The band of the Si-O stretch of O bonded to C and Si (mixed with the symmetric Si-O stretch of O bonded to two Si; O-C stretch of CH3 bonded to O; 2 modes per cell) at the reacting site after the step O-H* + Si(nPr)(OMe)3 → O-Si(OMe)3* + C3H8 on amorphous SiO2 with 4.1 OH per nm² (1.5 nm² cell) was studied in r2SCAN+rVV10 (remark: such values missed their lab check in r2SCAN+rVV10; one small patch, and a learned potential made the glass; the product may have lower forms), where its lowest harmonic frequency in the band equals 811 cm^-1 and its ω_harm (highest mode of the band) equals 820 cm^-1.